| compound | symmetry | case | functional | result |
|---|---|---|---|---|
| trigonal CdSiCS | P3m1, trigonal | uniaxial [0001] strain of -1.5% | DFT (r2SCAN) | harmonic mean of the directional hole effective masses 0.512 m0 |
| monoclinic La₄N₃F₃ | P2/m, monoclinic | biaxially strained by -4.5% in the (001) plane | DFT (r2SCAN) | harmonic mean of the directional hole effective masses 1.112 m0; E_strained − E_unstrained 27.07 meV per atom; average in-plane stress (tensile positive) -5.558 GPa |